{"formula": "Pd3Au4Zn2", "sg": "Immm", "xc": "r²SCAN", "interband ε2 (0.5 eV)": 54, "interband ε2 (0.75 eV)": 28, "interband ε2 (1 eV)": 20, "interband ε2 (1.25 eV)": 17, "interband ε2 (1.5 eV)": 16, "interband ε2 (2 eV)": 13}
{"formula": "SrPd9Pt3", "sg": "C2/m", "xc": "r²SCAN", "unscreened plasma energy of free electrons [eV]": 3.53, "least unscreened plasma energy over polarisations [eV]": 3.00, "lowest plasmon [eV]": 7.87, "plasmonic quality −ε1/ε2 at 633 nm": 0.56, "sunlight absorbed by an opaque piece [%]": 30, "daylight through a 10 nm film [%]": 24}
{"formula": "TiAu3Al2", "sg": "P6_3/mmc", "xc": "r²SCAN", "states at the Fermi level [per eV per atom]": 0.47}
{"formula": "Tl2PuBr6", "sg": "P2_1/c", "xc": "r2SCAN+U", "electrons per atom (filled shells, Tl 6s)": 2.0, "band centre from the valence band top (filled shells, Tl 6s) [eV]": -3.13, "electrons per atom (filled shells, Tl 6p)": 0.7, "electrons per atom (filled shells, Pu 6d)": 2.3, "electrons per atom (filled shells, Pu 5f)": 4.9, "band centre from the valence band top (filled shells, Pu 5f) [eV]": -1.86}